1. monoclinic HfO2, titanium-vacancy pair (Ti_Hf–v_O), charge -1, spin 1/2, on the O site with 3 Hf at a mean 2.08 Å, about C1 symmetry, nucleus: O with 2 Hf at 2.02 to 2.09 Å and 1 Ti at 2.04 Å, 2.04 Å from the atom with the most spin: HSE (remark: the sign means little, as η is near 1) eQV_zz/h at the ¹⁷O nucleus 0.78 MHz, asymmetry parameter η 0.98
2. α-quartz SiO2, aluminum-nitrogen pair (Al_Si–N_O), charge 0, spin 1, about C1 symmetry, nucleus: O with 1 Si at 1.58 Å and 1 Al at 1.70 Å, 2.78 Å from the atom with the most spin: r2SCAN on HSE06 geometries eQV_zz/h at the ¹⁷O nucleus -3.11 MHz, Voronoi spin population of the atom 0.029 electrons